r2SCAN meta-GGA run on GeSb2Se2Te2 (I-4m2) finished: formation energy = -0.03 eV/atom
PET-OMat-S (machine-learned potential) run on CuCrO2 (C2/m), +0.5% biaxial strain in the (001) plane (remark: doubtful) finished: energy relative to the unstrained cell = 0.388 meV/atom, mean in-plane stress, positive in tension = 1.085 GPa
PET-OMat-S (machine-learned potential) run on GaAlN2 (P3m1) finished: lowest optical phonon at the zone centre (negative if imaginary) = 183.9 cm⁻¹
PET-MAD-S 1.6 (machine-learned potential) run on CsTe2O6 (R-3m), +2% biaxial strain in the (11-20) plane (remark: doubtful) finished: energy relative to the unstrained cell = 9.702 meV/atom, mean in-plane stress, positive in tension = 4.729 GPa